compound, system, functional, remark, ΔE_rxn (separated reactants → separated products) [eV]
alpha-cristobalite SiO2(101) with 4.9 surface Si-H sites/nm², "reaction Mo(PhEt)2 → Mo(PhEt)* + PhEt (Mo(PhEt)2 = bis(ethylbenzene)molybdenum), A = 1.63 nm² per cell", HSE06-D3(BJ)//r²SCAN+rVV10, not checked against measurements, 1.57